H/Ir(100) with 20.4 H atoms nm⁻² adsorbed on the originally clean surface, in-plane supercell area: 1.18 nm2 by r2SCAN+rVV10 (remark: from a provisional projection) → mean ICOHP of the intact back bonds to Ir before the modification (surface Ir bonded to 3 H of the added atoms) -1.62 eV, mean ICOHP of the intact back bonds to Ir after the modification (surface Ir bonded to 3 H of the added atoms) -1.35 eV